Simulation summary

Task: estimate the HSE06 result for Al1 Cu21 Ir2 (P2/m).
Answer: density of states within about 0.4 eV of the Fermi level 0.252 states/eV per atom